When the body-centered cubic Li(110) surface (12.1-Å-thick slab) is calculated with r2SCAN, the density of states within about 0.2 eV of the Fermi level is 0.473 states/eV per atom. When NiCsCl3 [P63/mmc] is calculated with r²SCAN+rVV10, the magnetic moment is 0.40 μB/atom. When VTa2Hf2C5 [R3m] is calculated with MACE-MPA-0 (machine-learned potential), the formation energy is -0.76 eV/atom. We ran r2SCAN on the Al3Co(111) surface [Pm-3m] (13.0-Å-thick slab) and found that its work function is 4.36 eV.